## Ce2Cs2Se6U [#12]
r²SCAN+rVV10 results
V/N: 37 A^3/atom